Computed values

* WMn2 (space group Fd-3m): PBE density 13.10 g cm⁻³, formation energy ΔE_cp relative to the most competing phases 24 meV per atom, cohesive energy 5.45 eV atom⁻¹, DOS(E_F) 1.16 per eV per atom
* Mn2CrO6 (space group P42/mnm): PBE density 5.04 g cm⁻³, formation energy ΔE_cp relative to the most competing phases 8 meV per atom, cohesive energy 5.15 eV atom⁻¹, DOS(E_F) 0.16 per eV per atom
* Mn2Bi2Te5 (space group #164): r²SCAN density 6.88 g cm⁻³, cohesive energy 2.86 eV atom⁻¹
* MoCrLa2O6 (space group #148): r²SCAN density 6.97 g cm⁻³, formation energy ΔE_cp relative to the most competing phases 55 meV per atom, cohesive energy 6.38 eV atom⁻¹
* Sc2ICl2 (space group #12): r²SCAN+rVV10 density 3.81 g cm⁻³, formation energy ΔE_cp relative to the most competing phases 26 meV per atom, cohesive energy 4.25 eV atom⁻¹
* ZnMn2Po4 (space group #227): r²SCAN density 7.91 g cm⁻³, formation energy ΔE_cp relative to the most competing phases 36 meV per atom, cohesive energy 2.62 eV atom⁻¹, DOS(E_F) 0.40 per eV per atom
* Fe2Li5O7 (space group #15): r²SCAN+U density 3.68 g cm⁻³, formation energy ΔE_cp relative to the most competing phases 12 meV per atom
* V16Ta5Zr3 (space group #156), treated as non-magnetic: r²SCAN density 8.92 g cm⁻³, cohesive energy 5.54 eV atom⁻¹, DOS(E_F) 1.078 per eV per atom
* lithium ferrophosphate (LiFePO4) (space group #85): r²SCAN+U+rVV10 density 2.72 g cm⁻³, formation energy ΔE_cp relative to the most competing phases 130 meV per atom; vs observed: LiFePO4 (olivine, Pnma): density 3.6 g/cm³ (theoretical density)
* barium calcium niobate (Ba3CaNb2O9) (space group #164): r²SCAN density 5.87 g cm⁻³, formation energy ΔE_cp relative to the most competing phases -57 meV per atom, cohesive energy 6.36 eV atom⁻¹
* AuSi2P3 (space group #9): r²SCAN density 5.02 g cm⁻³, formation energy ΔE_cp relative to the most competing phases 23 meV per atom, cohesive energy 3.99 eV atom⁻¹
* cobalt orthovanadate (Co3V2O8) (space group #12): r²SCAN+U density 4.74 g cm⁻³; vs observed: Co3V2O8 (Cmce): density 4500 kg/m³
* Sr2FeRuO4 (space group I4/mmm): r²SCAN density 5.87 g cm⁻³, formation energy ΔE_cp relative to the most competing phases 202 meV per atom, cohesive energy 5.29 eV atom⁻¹
* TaNiBa2O6 (space group #166): r²SCAN+U density 7.26 g cm⁻³, formation energy ΔE_cp relative to the most competing phases 31 meV per atom
* α-YSF (space group P4/nmm): r²SCAN density 4.78 g cm⁻³, formation energy ΔE_cp relative to the most competing phases -17 meV per atom, cohesive energy 6.00 eV atom⁻¹; vs observed: density 4.79 g/cm³ (tetragonal PbFCl type, X-ray density)
* NiMgS2 (space group #166): r²SCAN+rVV10 density 3.86 g cm⁻³, cohesive energy 4.24 eV atom⁻¹